Computed values

DFT-r2SCAN gives In4ZnMg3As4Se4 (No. 160) a harmonic average of the effective mass of holes over crystal directions of 0.175 m₀ and an energy of mixing ΔE_mix (reference states: ZnInAsSe and MgInAsSe, both in space group R3m) of 2.322 meV/atom.
PBEsol+SOC predicts that a neutral Ca interstitial in CaFeTeO6 (P312) (27-atom cell) has a total spin magnetic moment of the cell of 4.012 μ_B, a highest spin moment of any atom of 1.241 μ_B and a magnitude of the largest atomic orbital magnetic moment of 0.241 μ_B.
DFT-PBEsol gives an AuRh4Ti3(10-10) slab (No. 166) (film thickness 5.0 Å) a near-Fermi-level density of states (DOS, window half-width ≈ 0.2 eV) of 0.627 states/eV per atom.
DFT-r2SCAN predicts that Ga2Ni4La2Ca (No. 12) has a heat of formation of -0.45 eV atom⁻¹.
DFT-HSE06 predicts that MAX-phase GaTi2C has a near-Fermi-level density of states (DOS, window half-width ≈ 0.4 eV) of 0.265 states/eV per atom.
DFT-PBEsol predicts that indium-site gold (4-fold site) in GaIn3Mg4Ba2 (No. 21) (substituted fraction x = 1/9) has a substitutional energy of -0.77 eV.
r²SCAN+D4 gives Sb substituting for Se in Mg2SeTe (P4/mmm) (6.25% Sb) a total spin magnetic moment of the cell of 1 μ_B and a highest spin moment of any atom of 0.376 μ_B.
DFT-HSE06 gives SnCuBa (No. 194) a near-Fermi-level density of states (DOS, window half-width ≈ 0.4 eV) of 0.559 states/eV per atom.
DFT-HSE06 gives Bi substituting for Ge in Ge2SnTe4 (P-1) (1 in 10) (remark: doubtful: it includes the strain energy of another functional's geometry) a substitutional energy of -0.35 eV.
optB88-vdW gives the neutral tantalum vacancy in TaGe2 (No. 153) (27-atom supercell) a near-Fermi-level density of states (DOS, window half-width ≈ 0.4 eV) of 0.344 states/eV per atom.
DFT-r2SCAN predicts that a neutral In-on-Bi antisite (site 2 of 2) in In12SnBi3 (P4/mmm) (32-atom cell) (remark: doubtful) has a near-Fermi-level density of states (DOS, window half-width ≈ 0.4 eV) of 0.438 states/eV per atom.
r²SCAN+SOC gives CaPtGeSi2 (I4mm) a near-Fermi-level density of states (DOS, window half-width ≈ 0.4 eV) of 0.258 states/eV per atom.
DFT-r2SCAN gives a CeLi3Sb2(10-10) slab (No. 164) (film thickness 3.9 Å) a theoretical Eg of 0.00 eV.
SevenNet-l3i5 (machine-learned potential) gives an Al3CuCo(11-20) slab (No. 160) (film thickness 6.8 Å) a surface energy σ of 1.12 J/m².
PET-OMat-S (machine-learned potential) gives germanium-site arsenic (site 1 of 2) in Ni2Ge (No. 189) (substituted fraction x = 1/9) a substitutional energy of 0.14 eV.
r²SCAN+SOC gives the neutral tantalum vacancy (site 1 of 3) in Mo4Ta3Ti (No. 123) (32-atom supercell) a near-Fermi-level density of states (DOS, window half-width ≈ 0.4 eV) of 0.908 states/eV per atom.
DFT-HSE06 predicts that the (101) surface of Ti2Ge (I4/mcm) (7.8 Å film) has a work function φ of 3.63 eV.
PBEsol+D3(BJ) gives a K2CsBr3(0 1 0) slab (No. 71) (film thickness 10.3 Å) a theoretical smallest direct gap of 4.232 eV.
DFT-r2SCAN predicts that a HgAg2GeSSe3(0 1 0) slab (No. 8) (film thickness 4.1 Å) has a theoretical Eg of 2.11 eV.
DFT-r2SCAN predicts that a TiSc4N4(1 0 0) slab (No. 87) (film thickness 3.5 Å) has a near-Fermi-level density of states (DOS, window half-width ≈ 0.2 eV) of 0.611 states/eV per atom.
DFT-PBEsol predicts that Cu substituting for Ir in Ti3Ir2Si3 (Cmcm) (1 in 12) has a near-Fermi-level density of states (DOS, window half-width ≈ 0.4 eV) of 0.651 states/eV per atom.
DFT-r2SCAN predicts that an In2Sc2YN5(1 1 0) slab (No. 139) (film thickness 7.0 Å) has a surface energy σ of 1.05 J/m².
r²SCAN+SOC gives the (10-10) surface of Sr6RhSb2 (P-62m) (7.5 Å film) a work function φ of 2.54 eV.
DFT-r2SCAN gives Ba4GeTeI2 (P2/m) a mean I–neighbor distance (6 nearest neighbors) of 3.749 Å.